Relaxed structures from a DFT study of these cases:
- a Si dangling bond (backed by three Si) with added O near the interface of Al2O3 on Si(001)
- a Si dangling bond (backed by three Si) near the interface of Al2O3 on Si(001)

They can include metastable forms and reference structures, such as a clean host or a free molecule. Learned potentials proposed many of the starting structures, and made any amorphous part.

A periodic cell (Al54H3O94Si104, net moment 1 μB), relaxed in r2SCAN:
255
Lattice="10.8885 0 0 0 10.8885 0 0.0498 0.3116 31.9149" pbc="T T T"
O 1.43 4.232 0.054
O 4.03 7.096 0.109
Si 8.361 2.578 0.542
Si 0.221 5.287 0.527
Si 5.101 5.922 0.525
Si 6.005 10.421 0.493
Si 7.738 8.757 0.633
Si 10.691 0.448 0.671
Si 2.553 3.181 0.683
Si 3.036 8.256 0.714
Si 6.864 1.333 1.836
Si 1.376 6.957 1.796
Si 6.803 6.97 1.833
Si 9.554 4.16 1.876
Si 9.495 9.696 1.871
Si 1.429 1.546 1.953
Si 4.101 4.335 1.968
Si 4.312 9.675 1.999
Si 5.513 2.837 3.14
Si 2.842 0.154 3.226
Si 8.201 5.589 3.158
Si 0.034 8.313 3.162
Si 8.207 0.133 3.338
Si 0.006 2.853 3.316
Si 2.705 5.656 3.297
Si 5.544 8.265 3.368
Si 6.855 4.213 4.534
Si 1.42 9.67 4.539
Si 4.157 1.537 4.588
Si 1.383 4.246 4.632
Si 9.559 6.957 4.551
Si 9.568 1.495 4.673
Si 4.106 6.953 4.661
Si 6.885 9.64 4.698
Si 5.493 5.557 5.938
Si 0.076 0.12 5.953
Si 5.493 0.158 5.979
Si 2.774 2.876 5.955
Si 8.196 2.888 5.968
Si 0.024 5.613 5.963
Si 2.752 8.335 5.969
Si 8.251 8.282 6.005
Si 1.419 1.496 7.314
Si 6.856 1.518 7.34
Si 4.138 4.224 7.313
Si 9.564 4.242 7.327
Si 6.851 6.918 7.32
Si 1.404 6.965 7.327
Si 4.117 9.682 7.33
Si 9.616 9.663 7.331
Si 2.761 0.142 8.697
Si 8.247 0.144 8.677
Si 0.042 2.857 8.671
Si 5.486 2.881 8.688
Si 2.785 5.591 8.67
Si 8.212 5.587 8.703
Si 0.064 8.32 8.706
Si 5.492 8.303 8.673
Si 4.132 1.506 10.023
Si 1.414 4.223 10.009
Si 9.575 6.972 10.04
Si 6.88 9.663 10.018
Si 9.584 1.502 10.073
Si 6.857 4.224 10.055
Si 4.145 6.939 10.052
Si 1.405 9.678 10.079
Si 5.539 0.172 11.351
Si 2.756 2.847 11.377
Si 8.189 2.853 11.433
Si 0.05 5.592 11.358
Si 5.543 5.608 11.438
Si 2.775 8.298 11.41
Si 8.224 8.32 11.429
Si 0.041 0.138 11.473
Si 4.176 4.168 12.685
Si 9.551 4.273 12.709
Si 1.387 6.927 12.744
Si 4.203 9.686 12.657
Si 1.418 1.52 12.799
Si 6.844 1.479 12.821
Si 6.918 6.961 12.841
Si 9.527 9.682 12.845
Si 2.823 5.526 13.991
Si 10.852 2.921 14.078
Si 5.546 8.425 14.106
Si 2.889 11.005 14.053
Si 5.472 2.859 14.171
Si 8.291 5.57 14.232
Si 10.888 8.256 14.15
Si 8.157 0.147 14.284
Si 4.181 6.947 15.232
Si 1.456 4.201 15.338
Si 1.463 9.659 15.295
Si 9.517 1.621 15.542
Si 6.85 4.195 15.532
Si 4.121 1.488 15.562
Si 9.612 6.938 15.688
Si 6.77 9.689 15.723
Si 0.504 0.559 16.45
Si 2.161 2.308 16.541
Si 2.696 8.128 16.593
Si 5.698 5.902 16.668
Si 0.539 5.792 16.775
Si 7.984 8.108 17.045
Si 5.594 0.441 17.12
Si 7.964 2.721 17.07
O 1.585 7.023 17.117
O 6.853 6.918 17.285
O 6.976 1.38 17.52
H 4.908 5.346 17.78
O 3.635 8.695 17.75
O 0.371 0.205 17.992
O 2.125 2.385 18.178
O 0.47 5.02 18.207
O 8.541 8.767 18.394
O 8.263 3.377 18.484
O 5.175 0.393 18.735
Al 1.512 0.648 19.273
Al 1.105 3.548 19.272
Al 7.038 0.899 19.446
Al 3.453 8.541 19.493
O 1.931 9.774 19.504
O 8.791 0.642 19.648
O 2.513 4.621 19.625
O 5.373 7.677 19.635
O 5.448 4.714 19.84
Al 1.167 5.982 19.783
O 0.436 2.016 19.863
O 7.893 5.653 19.855
Al 8.696 9.657 19.939
Al 6.223 6.227 20.032
O 10.69 7.167 20.111
O 2.253 7.365 20.086
Al 7.573 3.82 20.166
O 6.556 2.309 20.322
O 6.929 10.174 20.293
Al 4.415 0.282 20.434
Al 0.887 8.665 20.449
O 2.856 1.084 20.457
Al 3.928 4.432 20.589
O 0.27 4.635 20.57
Al 9.838 1.627 20.674
Al 9.103 6.64 20.707
O 4.284 9.484 20.756
O 10.28 9.675 20.756
Al 5.966 8.783 20.934
O 8.145 8.15 21.082
O 9.044 3.155 21.172
O 4.122 3.023 21.631
O 6.145 6.604 21.807
O 5.246 0.746 21.938
Al 2.757 1.923 22.012
O 3.432 5.484 22.029
O 10.52 0.931 22.142
Al 5.84 2.504 22.091
O 6.911 4.058 22.07
Al 10.426 4.454 22.14
O 9.072 5.697 22.234
O 1.372 9.149 22.178
O 1.508 3.143 22.415
Al 10.662 10.026 22.546
Al 4.679 6.47 22.748
O 6.238 9.145 22.723
O 7.367 1.68 22.931
Al 8.186 8.455 22.882
Al 6.684 10.94 22.93
Al 8.32 3.132 22.976
Al 2.177 4.668 22.994
O 0.721 5.633 23.037
Al 7.22 5.586 23.099
O 9.986 8.304 23.174
O 2.135 0.905 23.297
O 4.004 7.958 23.276
O 8.364 10.219 23.291
Al 0.429 1.872 23.503
O 10.063 3.215 23.457
Al 2.44 8.724 23.451
Al 10.9 7 23.95
O 5.276 2.737 23.98
O 5.489 5.583 24.009
O 7.661 7.157 23.967
O 7.939 4.357 24.318
Al 4.986 9.182 24.277
O 10.818 10.728 24.304
O 2.978 4.158 24.465
O 5.733 10.826 24.507
O 1.474 7.804 24.615
Al 4.752 4.216 24.717
O 3.195 9.761 24.714
Al 9.176 10.451 24.865
Al 2.078 0.409 25.046
Al 5.04 1.412 25.08
O 1.003 2.061 25.29
O 10.261 6.152 25.361
Al 8.868 5.066 25.592
Al 7.401 7.679 25.648
O 3.402 1.546 25.656
O 5.715 8.3 25.656
O 8.574 9.026 25.739
Al 2.316 3.12 25.843
O 8.574 0.595 26.196
Al 1.994 8.428 26.23
O 4.517 4.344 26.498
O 7.729 6.106 26.457
O 1.446 10.203 26.465
O 5.848 1.987 26.563
O 1.849 4.876 26.636
O 9.866 4.226 26.815
O 3.471 7.433 26.769
Al 0.272 5.745 26.925
Al 3.418 5.7 27.069
Al 7.345 1.356 27.158
O 0.791 7.513 27.213
Al 5.193 8.115 27.427
Al 8.232 9.744 27.387
O 2.763 2.859 27.709
Al 4.735 2.86 27.686
O 7.233 8.293 27.709
Al 0.41 10.856 27.75
Al 9.659 2.97 27.982
O 9.939 9.723 27.996
O 7.948 2.642 28.156
Al 7.607 6.592 28.181
O 7.05 10.887 28.221
O 10.617 1.521 28.326
O 5.647 6.534 28.264
O 4.672 9.421 28.397
Al 10.64 8.129 28.517
O 9.416 6.903 28.568
O 0.489 5.235 28.698
O 4.437 1.35 28.797
Al 1.896 4.202 28.772
O 3.321 5.267 28.846
Al 2.708 1.542 28.948
O 1.798 10.943 28.944
O 5.604 3.766 28.967
Al 5.454 10.75 29.121
O 7.949 5.218 29.296
Al 5.002 5.388 29.418
Al 7.289 3.623 29.523
Al 9.796 5.406 29.623
O 9.877 3.503 29.678
O 1.64 2.717 29.853
O 0.57 8.573 29.922
Al 10.859 2.085 30.157
Al 1.405 9.946 30.381
O 5.71 10.906 30.843
O 0.397 0.443 31.028
O 5.527 5.557 31.035
O 7.522 3.154 31.155
O 10.265 6.002 31.182
H 8.206 8.691 31.164
H 3.409 2.863 31.517
O 2.623 9.636 31.517
O 9.781 1.992 31.889

A periodic cell (Al54H3O94Si104, charge -1), relaxed in r2SCAN:
255
Lattice="10.8885 0 0 0 10.8885 0 0.0498 0.3116 31.9149" pbc="T T T"
O 1.425 4.226 0.057
O 4.029 7.095 0.108
Si 8.359 2.578 0.542
Si 0.218 5.285 0.53
Si 5.1 5.92 0.527
Si 6.004 10.42 0.496
Si 7.737 8.757 0.639
Si 10.691 0.451 0.674
Si 2.55 3.179 0.69
Si 3.036 8.253 0.721
Si 6.863 1.333 1.838
Si 1.374 6.955 1.801
Si 6.801 6.969 1.837
Si 9.551 4.159 1.88
Si 9.496 9.697 1.873
Si 1.427 1.545 1.96
Si 4.101 4.333 1.969
Si 4.311 9.674 2.003
Si 5.513 2.837 3.145
Si 2.841 0.152 3.233
Si 8.2 5.589 3.164
Si 0.034 8.313 3.167
Si 8.208 0.134 3.342
Si 10.891 2.853 3.322
Si 2.706 5.654 3.301
Si 5.544 8.265 3.374
Si 6.854 4.212 4.542
Si 1.419 9.668 4.547
Si 4.157 1.536 4.595
Si 1.383 4.246 4.638
Si 9.559 6.957 4.558
Si 9.567 1.495 4.681
Si 4.106 6.952 4.667
Si 6.885 9.64 4.704
Si 5.493 5.557 5.947
Si 0.076 0.121 5.961
Si 5.494 0.158 5.985
Si 2.774 2.875 5.962
Si 8.195 2.888 5.976
Si 0.025 5.613 5.969
Si 2.752 8.333 5.976
Si 8.251 8.283 6.011
Si 1.42 1.496 7.325
Si 4.137 4.223 7.323
Si 9.565 4.243 7.335
Si 6.852 6.918 7.331
Si 1.404 6.964 7.338
Si 4.118 9.681 7.337
Si 9.617 9.663 7.34
Si 6.856 1.517 7.352
Si 2.764 0.14 8.703
Si 8.248 0.144 8.685
Si 0.042 2.858 8.678
Si 5.485 2.881 8.696
Si 2.786 5.591 8.678
Si 8.215 5.587 8.71
Si 0.065 8.322 8.713
Si 5.492 8.304 8.68
Si 4.131 1.505 10.033
Si 1.413 4.224 10.021
Si 6.88 9.664 10.029
Si 9.585 1.503 10.085
Si 6.858 4.225 10.065
Si 4.146 6.939 10.063
Si 9.577 6.974 10.051
Si 1.406 9.678 10.09
Si 5.54 0.174 11.356
Si 2.755 2.844 11.38
Si 8.189 2.853 11.436
Si 0.053 5.598 11.364
Si 5.548 5.61 11.439
Si 2.775 8.297 11.415
Si 8.224 8.32 11.434
Si 0.044 0.139 11.478
Si 4.177 4.169 12.686
Si 9.555 4.274 12.715
Si 4.205 9.686 12.666
Si 1.422 1.518 12.813
Si 6.848 1.478 12.833
Si 1.391 6.927 12.761
Si 6.921 6.962 12.854
Si 9.531 9.678 12.854
Si 2.835 5.523 13.985
Si 10.856 2.926 14.073
Si 5.546 8.418 14.101
Si 2.887 10.998 14.054
Si 5.471 2.86 14.162
Si 8.292 5.57 14.232
Si 10.892 8.26 14.153
Si 8.165 0.151 14.284
Si 4.168 6.958 15.247
Si 1.458 4.208 15.341
Si 1.457 9.666 15.319
Si 9.525 1.633 15.55
Si 6.841 4.197 15.538
Si 4.119 1.49 15.562
Si 9.613 6.941 15.697
Si 6.774 9.685 15.721
Si 0.491 0.562 16.448
Si 2.154 2.305 16.529
Si 2.692 8.131 16.587
Si 5.699 5.906 16.653
Si 0.541 5.799 16.766
Si 7.967 2.731 17.046
Si 7.982 8.108 17.039
Si 5.602 0.439 17.097
O 1.585 7.024 17.152
O 6.856 6.914 17.3
O 6.987 1.378 17.513
H 4.903 5.356 17.765
O 3.629 8.704 17.752
O 0.367 0.221 18
O 2.118 2.378 18.176
O 0.469 5.019 18.203
O 8.535 8.769 18.399
O 8.256 3.374 18.476
O 5.192 0.394 18.725
Al 1.528 0.67 19.253
Al 1.114 3.555 19.26
Al 7.048 0.912 19.416
Al 3.441 8.562 19.485
O 1.931 9.793 19.516
O 8.8 0.651 19.646
O 2.525 4.627 19.611
O 5.381 7.686 19.637
Al 1.173 5.996 19.749
O 5.47 4.715 19.839
O 7.903 5.659 19.845
O 0.456 2.026 19.892
Al 8.701 9.671 19.929
Al 6.235 6.237 20.009
Al 7.569 3.824 20.14
O 10.69 7.18 20.097
O 2.254 7.377 20.089
O 6.561 2.307 20.32
O 6.936 10.197 20.301
Al 4.44 0.292 20.415
O 2.883 1.098 20.439
Al 0.887 8.675 20.442
Al 3.941 4.438 20.571
O 0.29 4.651 20.567
Al 9.846 1.631 20.676
Al 9.102 6.66 20.687
O 4.29 9.495 20.75
O 10.28 9.686 20.766
Al 5.973 8.798 20.92
O 8.143 8.163 21.077
O 9.047 3.166 21.16
O 4.138 3.038 21.626
O 6.159 6.597 21.798
O 5.243 0.754 21.943
Al 2.787 1.921 21.996
O 3.441 5.492 22.016
Al 5.85 2.508 22.081
O 6.918 4.059 22.067
Al 10.416 4.487 22.116
O 10.5 0.942 22.173
O 9.069 5.72 22.221
O 1.373 9.143 22.177
O 1.537 3.146 22.405
Al 10.672 10.027 22.55
Al 4.69 6.473 22.732
O 6.243 9.149 22.718
O 7.375 1.684 22.932
Al 8.185 8.459 22.875
Al 6.688 10.945 22.927
Al 8.328 3.138 22.959
Al 2.183 4.681 22.976
O 0.725 5.641 23.029
Al 7.224 5.59 23.083
O 9.984 8.301 23.171
O 2.132 0.909 23.274
O 4.011 7.957 23.272
O 8.367 10.22 23.308
O 10.075 3.253 23.435
Al 2.441 8.71 23.444
Al 0.458 1.934 23.459
Al 10.9 7 23.943
O 5.272 2.737 23.98
O 5.491 5.587 24.002
O 7.66 7.16 23.962
O 7.944 4.361 24.309
Al 4.986 9.182 24.269
O 10.857 10.665 24.324
O 2.975 4.171 24.459
O 5.725 10.825 24.502
O 1.478 7.791 24.613
Al 4.751 4.22 24.706
O 3.179 9.751 24.714
Al 9.2 10.431 24.871
Al 2.028 0.395 25.018
Al 5.017 1.408 25.069
O 0.985 2.073 25.259
O 10.263 6.152 25.357
O 3.375 1.535 25.633
Al 8.87 5.067 25.584
Al 7.401 7.677 25.64
O 5.717 8.305 25.655
O 8.582 9.014 25.75
Al 2.313 3.111 25.823
O 8.58 0.585 26.194
Al 1.999 8.433 26.221
O 4.521 4.343 26.49
O 7.731 6.108 26.454
O 1.446 10.203 26.478
O 5.835 1.974 26.557
O 1.85 4.871 26.639
O 9.866 4.224 26.809
O 3.474 7.433 26.766
Al 0.274 5.747 26.918
Al 7.341 1.35 27.142
Al 3.423 5.698 27.06
O 0.794 7.514 27.208
Al 5.195 8.116 27.426
Al 8.232 9.741 27.39
O 2.766 2.852 27.695
Al 4.735 2.86 27.681
O 7.229 8.294 27.718
Al 0.413 10.849 27.762
Al 9.657 2.964 27.972
O 9.937 9.721 28.004
O 7.944 2.639 28.141
Al 7.607 6.592 28.178
O 7.049 10.888 28.216
O 10.618 1.518 28.323
O 5.646 6.531 28.26
O 4.673 9.421 28.396
Al 10.644 8.126 28.514
O 9.416 6.904 28.567
Al 1.895 4.201 28.749
O 0.487 5.237 28.691
O 4.438 1.352 28.798
O 3.324 5.262 28.838
Al 2.708 1.544 28.944
O 5.607 3.765 28.962
O 1.802 10.945 28.952
Al 5.454 10.751 29.122
O 7.949 5.215 29.289
Al 5.002 5.386 29.415
Al 7.293 3.619 29.516
Al 9.796 5.404 29.619
O 9.873 3.501 29.667
O 1.637 2.723 29.838
O 0.578 8.576 29.915
Al 10.858 2.088 30.157
Al 1.408 9.947 30.388
O 5.712 10.905 30.843
O 0.399 0.446 31.028
O 5.525 5.558 31.032
O 7.526 3.151 31.148
O 10.267 5.998 31.178
H 8.2 8.693 31.167
H 3.397 2.858 31.517
O 2.624 9.632 31.521
O 9.784 1.995 31.883

A periodic cell (Al54H3O94Si104, charge -1), relaxed in HSE06:
255
Lattice="10.8885 0 0 0 10.8885 0 0.0498 0.3116 31.9149" pbc="T T T"
O 1.413 4.221 0.096
O 4.016 7.094 0.132
Si 0.208 5.281 0.547
Si 5.091 5.923 0.535
Si 5.997 10.42 0.513
Si 8.359 2.578 0.552
Si 10.686 0.463 0.684
Si 2.538 3.178 0.72
Si 3.021 8.248 0.737
Si 7.729 8.765 0.671
Si 6.861 1.335 1.848
Si 1.365 6.951 1.82
Si 9.54 4.162 1.896
Si 6.789 6.973 1.854
Si 9.492 9.709 1.893
Si 1.415 1.549 1.988
Si 4.099 4.336 1.982
Si 4.3 9.674 2.012
Si 2.838 0.156 3.247
Si 5.513 2.84 3.155
Si 8.191 5.595 3.177
Si 0.03 8.32 3.18
Si 10.883 2.861 3.34
Si 2.704 5.657 3.314
Si 8.205 0.143 3.356
Si 5.536 8.271 3.385
Si 4.156 1.543 4.604
Si 6.851 4.217 4.553
Si 1.381 4.252 4.65
Si 9.555 6.964 4.567
Si 1.418 9.673 4.558
Si 9.561 1.503 4.697
Si 4.101 6.958 4.679
Si 6.881 9.647 4.711
Si 0.076 0.129 5.967
Si 5.495 0.167 5.991
Si 2.774 2.883 5.968
Si 8.194 2.898 5.987
Si 0.024 5.623 5.975
Si 5.492 5.565 5.953
Si 2.751 8.341 5.986
Si 8.249 8.291 6.017
Si 1.421 1.504 7.329
Si 4.138 4.231 7.327
Si 9.566 4.252 7.34
Si 6.853 6.927 7.334
Si 1.404 6.972 7.344
Si 4.12 9.69 7.342
Si 9.617 9.671 7.343
Si 6.856 1.526 7.358
Si 2.767 0.151 8.705
Si 8.252 0.155 8.686
Si 0.046 2.868 8.679
Si 5.487 2.891 8.698
Si 2.789 5.601 8.679
Si 8.219 5.599 8.711
Si 0.068 8.333 8.714
Si 5.496 8.314 8.68
Si 4.136 1.516 10.034
Si 1.42 4.233 10.019
Si 6.887 9.673 10.026
Si 9.59 1.514 10.083
Si 6.862 4.237 10.063
Si 4.151 6.951 10.061
Si 9.582 6.985 10.05
Si 1.411 9.689 10.089
Si 5.55 0.185 11.35
Si 2.762 2.857 11.379
Si 8.196 2.867 11.429
Si 0.063 5.609 11.358
Si 5.555 5.624 11.434
Si 2.783 8.311 11.41
Si 8.23 8.331 11.43
Si 0.052 0.153 11.474
Si 4.184 4.186 12.682
Si 9.562 4.288 12.704
Si 4.215 9.698 12.659
Si 1.43 1.533 12.809
Si 6.855 1.492 12.823
Si 1.401 6.94 12.752
Si 6.928 6.974 12.848
Si 9.538 9.692 12.843
Si 2.845 5.542 13.981
Si 2.904 11.019 14.042
Si 10.862 2.942 14.062
Si 10.901 8.273 14.134
Si 5.555 8.43 14.094
Si 5.483 2.877 14.152
Si 8.306 5.584 14.22
Si 8.176 0.167 14.268
Si 4.187 6.966 15.249
Si 1.462 4.225 15.326
Si 1.477 9.675 15.29
Si 9.539 1.643 15.536
Si 6.863 4.207 15.524
Si 4.131 1.511 15.55
Si 9.628 6.957 15.68
Si 6.791 9.701 15.702
Si 0.52 0.577 16.411
Si 2.162 2.327 16.511
Si 5.728 5.915 16.645
Si 2.7 8.143 16.572
Si 0.549 5.812 16.757
Si 7.983 2.736 17.035
Si 8.002 8.128 17.019
Si 5.625 0.456 17.073
O 1.585 7.042 17.115
O 6.885 6.932 17.255
O 7.008 1.383 17.49
H 4.961 5.359 17.773
O 3.593 8.726 17.762
O 0.411 0.227 17.959
O 2.106 2.41 18.154
O 0.483 5.044 18.201
O 8.543 8.783 18.382
O 8.264 3.362 18.472
O 5.218 0.408 18.699
Al 1.52 0.676 19.244
Al 1.11 3.558 19.254
Al 7.062 0.914 19.398
Al 3.352 8.609 19.481
O 1.877 9.797 19.549
O 8.807 0.638 19.637
O 2.508 4.628 19.643
O 5.423 7.666 19.652
O 5.447 4.707 19.849
Al 1.153 5.988 19.762
O 0.454 2.022 19.878
O 7.896 5.629 19.859
Al 8.688 9.656 19.926
Al 7.58 3.803 20.141
Al 6.234 6.212 20.052
O 10.669 7.163 20.118
O 2.22 7.383 20.089
O 6.561 2.297 20.311
O 6.939 10.202 20.296
Al 4.459 0.312 20.383
O 2.892 1.101 20.411
Al 0.846 8.658 20.466
Al 3.928 4.432 20.591
O 0.264 4.635 20.559
Al 9.849 1.617 20.668
Al 9.086 6.635 20.703
O 4.286 9.512 20.692
O 10.247 9.663 20.785
Al 5.96 8.812 20.888
O 8.127 8.141 21.073
O 9.044 3.143 21.161
O 4.13 3.023 21.635
O 6.16 6.547 21.831
O 5.238 0.747 21.927
Al 2.778 1.9 21.986
O 3.435 5.477 22.041
Al 5.849 2.495 22.078
O 6.918 4.034 22.075
Al 10.412 4.46 22.119
O 10.507 0.922 22.154
O 9.066 5.696 22.234
O 1.346 9.123 22.194
O 1.532 3.123 22.408
Al 10.645 10.014 22.559
O 6.22 9.136 22.695
Al 4.689 6.457 22.753
O 7.365 1.665 22.929
Al 8.167 8.437 22.868
Al 6.672 10.929 22.908
Al 8.323 3.118 22.958
Al 2.176 4.655 22.985
O 0.718 5.616 23.032
Al 7.217 5.565 23.095
O 9.966 8.285 23.184
O 2.129 0.884 23.268
O 3.999 7.947 23.267
O 8.344 10.197 23.3
O 10.07 3.218 23.43
Al 2.426 8.694 23.449
Al 0.45 1.893 23.462
Al 10.89 6.981 23.941
O 5.272 2.725 23.986
O 5.48 5.571 24.027
O 7.646 7.147 23.966
O 7.95 4.343 24.313
Al 4.976 9.167 24.263
O 10.815 10.683 24.316
O 2.965 4.156 24.473
O 5.709 10.81 24.484
O 1.468 7.773 24.615
Al 4.741 4.2 24.713
O 3.167 9.73 24.717
Al 9.168 10.417 24.865
Al 2.043 0.387 25.019
Al 5.027 1.395 25.07
O 1 2.049 25.259
O 10.268 6.13 25.361
O 3.385 1.517 25.628
Al 8.87 5.057 25.586
Al 7.39 7.667 25.642
O 5.707 8.298 25.654
O 8.568 9 25.744
Al 2.324 3.085 25.825
O 8.547 0.554 26.201
Al 1.993 8.42 26.219
O 4.517 4.325 26.495
O 7.734 6.1 26.453
O 1.441 10.194 26.473
O 5.832 1.955 26.566
O 1.85 4.847 26.669
O 9.86 4.213 26.813
O 3.468 7.419 26.771
Al 0.269 5.736 26.925
Al 3.43 5.685 27.067
Al 7.333 1.334 27.164
O 0.79 7.503 27.209
Al 5.196 8.107 27.43
Al 8.224 9.735 27.379
O 2.778 2.83 27.689
Al 4.738 2.848 27.691
O 7.225 8.282 27.707
Al 0.41 10.84 27.762
Al 9.654 2.96 27.982
O 9.931 9.715 27.986
O 7.944 2.625 28.152
Al 7.61 6.583 28.174
O 7.047 10.873 28.234
O 10.616 1.512 28.323
O 5.647 6.52 28.258
O 4.683 9.406 28.409
Al 10.636 8.124 28.506
O 9.414 6.899 28.573
Al 1.895 4.195 28.717
O 0.482 5.228 28.693
O 4.437 1.341 28.814
O 3.33 5.245 28.837
Al 2.709 1.538 28.947
O 5.613 3.757 28.969
O 1.795 10.945 28.957
Al 5.454 10.736 29.14
O 7.954 5.208 29.286
Al 5.005 5.378 29.418
Al 7.301 3.614 29.525
Al 9.8 5.4 29.624
O 9.872 3.492 29.672
O 1.641 2.726 29.823
O 0.559 8.597 29.901
Al 10.868 2.087 30.153
Al 1.397 9.952 30.395
O 5.711 10.894 30.86
O 0.402 0.46 31.042
O 5.51 5.569 31.037
O 7.531 3.16 31.16
O 10.27 5.985 31.185
H 8.201 8.699 31.205
H 3.365 2.849 31.541
O 2.594 9.617 31.538
O 9.782 2.001 31.897
